Calculated properties

Compound; Space group; System; Theory; Remark; Lowest stable charge state q [e]
CdI2-type HfS2; -; Pt_{i}; r2SCAN+rVV10 with HSE06 band edges; "a lower state may be missing; a further charge may be stable"; 0.00
ordered inverse spinel Zn2SnO4; P4_122, No. 91; Ag_{i}; HSE06 hybrid DFT; "a lower state may be missing; this method missed its lab check"; 0.00
tetragonal ordered Ga0.5Al0.5Sb; P-4m2, No. 115; Rh_{Al}, an ordered alloy; DD-RSH-CAM; a charge may not be stable; -2
galena (PbS); Fm-3m; Sn on S's site; HSE06 hybrid DFT; "a further charge may be stable; a lower state may be missing; this method missed its lab check"; -2
HfZrO4; P21; Rh on Zr's site, an ordered alloy; HSE06 hybrid DFT; -; -5
monoclinic Bi1 Sb1 Te3; P2/m, No. 10; B_{i}, an ordered alloy; r2SCAN+rVV10 with HSE06 band edges; "a lower state may be missing; a further charge may be stable; this method missed its lab check"; 0.00
cubic ordered In0.25Al0.75As; P-43m, No. 215; C_{Al}, an ordered alloy; HSE06 hybrid DFT; "a charge may not be stable; this method missed its lab check"; -2
luzonite Ga0.75Al0.25As; -; Re_{Al}, an ordered alloy; DD-RSH-CAM; -; -1
triclinic ordered GeSe0.25S0.75; P-1, No. 2; Cr_{i}, an ordered alloy; r2SCAN+rVV10 with HSE06 band edges; "a lower state may be missing; a further charge may be stable"; -1
cubic Y2O3; -; Co_{i}; r2SCAN with HSE06 band edges; "a lower state may be missing; a charge may not be stable; the carriers may be the host's own; a further charge may be stable"; -2
cubic ordered Ga0.25Al0.75P; P-43m, No. 215; Re_{Al}, an ordered alloy; HSE06 hybrid DFT; -; -1
MgZn7Se8; F-43m; Rh on Zn's site, an ordered alloy, on the 4b site with 4 Se neighbours at a mean 2.47 Å; r2SCAN with HSE06 band edges; -; -1
cubic ordered In0.25Al0.75P; P-43m, No. 215; Co_{In}, an ordered alloy; HSE06 hybrid DFT; this method missed its lab check; -1
cubic ordered ZnSe0.25S0.75; P-43m, No. 215; Re_{Zn}, an ordered alloy; r2SCAN with HSE06 band edges; -; -1
monoclinic ordered In0.125Al0.875N; Cm, No. 8; Ba_{In}, an ordered alloy; HSE06 hybrid DFT; not checked against measurements; -1
cubic La2O3; Ia-3, No. 206; Pd_{i}; r2SCAN with HSE06 band edges; "a further charge may be stable; a lower state may be missing; a charge may not be stable"; -3
stibnite Sb2S3; Pnma; Ag on Sb's site, on the 4c site with 6 S neighbours at a mean 2.84 Å; r2SCAN+rVV10 with HSE06 band edges; "a lower state may be missing; a charge may not be stable; a further charge may be stable"; -4
α-As2Te3; -; Pt_{i}; DD-RSH-CAM; "a lower state may be missing; a further charge may be stable; this method missed its lab check"; 0.00
tetragonal ordered Mg0.5Zn0.5Se; P-4m2, No. 115; As_{i}, an ordered alloy; HSE06 hybrid DFT; "a lower state may be missing; this method missed its lab check"; -1
alpha-MoTe2; -; Ru_{i}; HSE06 hybrid DFT; "a lower state may be missing; a charge may not be stable; this method missed its lab check"; -2